Calculated properties

r2SCAN+rVV10 predicts that PaUO5 [Ima2, No. 46] has an average voltage vs. Li down to 0.05 V of 0.44 V, a specific capacity Q for Li at potentials ≥ 0.05 V of 488 mAh/g and a volume change on Li uptake down to 0.05 V of 66 %.